At the HSE06 level, hexagonal LaCu₂Sn₃ (P6/mmm, no. 191) (on the lattice of LaCu2Ga3) (remark: without LO-TO splitting) shows a highest optical phonon frequency at Γ of 342 cm-1.

At the PET-MAD-S 1.6 (machine-learned potential) level, monoclinic copper germanium sulfide (+1.6% uniaxial strain along [001]) (remark: without LO-TO splitting) shows a highest optical phonon frequency at Γ of 384 cm-1.

According to SOGGA, tetragonal YFe₂Ga₂C (P4/mmm, no. 123) (remark: without LO-TO splitting) has a highest optical phonon frequency at Γ of 584 cm-1.

At the PET-MAD-S 1.6 (machine-learned potential) level, monoclinic Ag₂CdGeSe₂Te₂ (C2, no. 5) (-0.5% uniaxial strain along [010]) (remark: without LO-TO splitting) shows a highest optical phonon frequency at Γ of 246 cm-1.

At the HSE06 level, Ir3Ga2Al (P4/mmm) (+1.5% biaxial strain in the (001) plane) (remark: without LO-TO splitting) shows a highest optical phonon frequency at Γ of 378 cm-1.

According to HSE06, Y3As2Bi (P-3m1) (+1.6% biaxial strain in the (0001) plane, other dimensions held) (remark: without LO-TO splitting) has a highest optical phonon frequency at Γ of 201 cm-1.

According to r2SCAN, CaCdCu4O6 (Pmm2) (remark: without LO-TO splitting) has a highest optical phonon frequency at Γ of 614 cm-1.

At the SevenNet-0 (machine-learned potential) level, tetragonal NbCo₃Al₂ (P4/mmm, no. 123) (at 10 GPa) (remark: without LO-TO splitting) shows a highest optical phonon frequency at Γ of 384 cm-1.